First-principles data

According to vdW-DF2, COS on the bare ruthenium (0001) surface (coverage 0.99 per nm², intact) (remark: at best metastable, as a reacted form is lower in r2SCAN+rVV10) has a shortest interfacial S-Ru bond, adsorbate S to substrate Ru of 2.65 Å.